- scacchite (manganese(II) chloride) in R-3m, no. 166: AM05 (remark: it relaxed far from the starting structure) spin moment of Mn 4.32 μB
- FeSi-type manganese monosilicide: revPBE spin moment of Mn 1.01 μB; vs experiment: ordered moment 0.4 μB (cubic B20, for Mn, helimagnetic ordered state)
- Sm<sub>2</sub>Mn<sub>3</sub>Sb<sub>4</sub>S<sub>12</sub> in C2/m, no. 12: PBE0 (remark: 4f moments left out) spin moment of Mn 4.36 μB
- hexagonal MnPtGa in P6<sub>3</sub>/mmc, no. 194: HSE06+D3 spin moment of Mn 4.19 μB
- Heusler Ru2MnSi in Fm-3m: vdW-DF3-opt2 spin moment of Mn 2.90 μB